First-principles data

Zr3RuZn2 (P-3m1), (10-10) slab, t_film = 15.9 Å by LDA -> E_vac − EF 3.91 eV
LiCrSe2 (R-3m), (11-20) slab, t_film = 3.7 Å by r2SCAN+rVV10 -> E_vac − EF 4.81 eV
Hf2TaS3Te3 (Cm), freestanding sheet, layer number N = 1 by rVV10 (remark: doubtful) -> E_vac − EF 4.75 eV
Zr3Ti3GeSi2 (P-62m), (10-10) surface, 6.1 Å film by HSE06 -> E_vac − EF 3.70 eV
Ba2Pt6GaAs (R-3m), (11-20) surface, 13.4 Å film by PBEsol -> E_vac − EF 4.38 eV
Co3GaAl2 (P4/mmm), (110) slab, t_film = 4.0 Å by HSE06 (remark: doubtful) -> E_vac − EF 4.37 eV
monoclinic wolframite-type CuWO4 (P2/c), (010) slab, t_film = 5.5 Å by PBEsol (remark: not the ground state) -> E_vac − EF 6.63 eV
CrB-type MnB, (100) slab, t_film = 8.7 Å by PBEsol+SOC -> E_vac − EF 4.33 eV
Zr2NbTe6 (C2/m), sheet, 2 layers by r2SCAN+D3(BJ) -> E_vac − EF 4.83 eV
rock-salt NpN, (001) slab, t_film = 4.8 Å by LDA -> E_vac − EF 3.19 eV
LaFe2Si (R3m), (11-20) surface, 5.9 Å film by HSE06 (remark: doubtful) -> E_vac − EF 3.66 eV
InBiSe2 (R-3m), (10-10) slab, t_film = 3.7 Å by PBEsol -> E_vac − EF 4.73 eV